Simulation summary

crystal, space group, system, method, remark, result, experiment
ordered Mg₀.₈Cd₀.₂S, R3m, "I substitutional on S (IS) (site 1 of 5), x_I = 20%", B3LYP, "doubtful: the moment doesn't fit the electron count, so bands are partly filled on this k-mesh", calculated largest spacing between adjacent energy levels near the Fermi level 1.792 eV; calculated HOMO-LUMO gap 0.000 eV; total magnetization of the cell 0.875 Bohr magnetons; maximum local spin moment 0.085 Bohr magnetons, -
ordered Cs₀.₂₅Rb₀.₇₅H, Pm3̄m, -, PBEsol, -, calculated largest spacing between adjacent energy levels near the Fermi level 2.250 eV; calculated HOMO-LUMO gap 2.250 eV, -
BaSrCd4As4, P-3m1, "neutral Ba-on-Cd antisite (site 1 of 2), 30-atom cell", PBE, -, calculated largest spacing between adjacent energy levels near the Fermi level 0.286 eV; calculated HOMO-LUMO gap 0.286 eV, -
Ga₃AsSb₂, I4̄m2, "Si substitutional on As (SiAs), on 1 of 5 sublattice sites", r2SCAN, -, calculated largest spacing between adjacent energy levels near the Fermi level 0.417 eV; calculated HOMO-LUMO gap 0.000 eV, -
HfTiCl8, P2, -, HSE06+D3(BJ)-ATM, -, calculated largest spacing between adjacent energy levels near the Fermi level 3.661 eV; calculated HOMO-LUMO gap 3.661 eV, -
cesium lithium sulfate (CsLiSO₄), P6₃, "Rb substitutional on Cs (RbCs), on 1 of 4 sublattice sites", HSE06@PBE, -, calculated largest spacing between adjacent energy levels near the Fermi level 7.112 eV; calculated HOMO-LUMO gap 7.112 eV, -
ordered AlP₀.₅As₀.₅, Pm, "S substitutional on P (SP) (site 1 of 3), x_S = 8.33%", SCAN, -, calculated largest spacing between adjacent energy levels near the Fermi level 1.619 eV; calculated HOMO-LUMO gap 0.000 eV, -
ordered Hg₀.₈Zn₀.₂Te, Cm, "neutral missing Te atom (VTe) (site 2 of 5), simulation box of 30 atoms", LDA, -, calculated largest spacing between adjacent energy levels near the Fermi level 0.255 eV; calculated HOMO-LUMO gap 0.255 eV, -
rhombohedral aluminum fluoride, -, -, r2SCAN, -, calculated largest spacing between adjacent energy levels near the Fermi level 9.103 eV; calculated HOMO-LUMO gap 9.103 eV, band gap 11.0 eV (approximate value)
tantalum pentoxide (Ta₂O₅), Pbam, -, HSE06, -, calculated largest spacing between adjacent energy levels near the Fermi level 4.463 eV; calculated HOMO-LUMO gap 4.463 eV, Ta2O5 (phase not stated): band gap 4.2 eV (300 K)
cinnabar-type mercury telluride, -, "Se substitutional on Te (SeTe), on 1 of 12 sublattice sites", r2SCANh, -, calculated largest spacing between adjacent energy levels near the Fermi level 1.476 eV; calculated HOMO-LUMO gap 1.476 eV, "undoped HgTe (zincblende, F-43m): band gap 0.0 eV (298 K, zero-gap, direct)"
WMoSSe3, P3m1, "neutral Se-on-W antisite, 24-atom cell", PBE+D3(BJ), -, calculated largest spacing between adjacent energy levels near the Fermi level 0.336 eV; calculated HOMO-LUMO gap 0.000 eV, -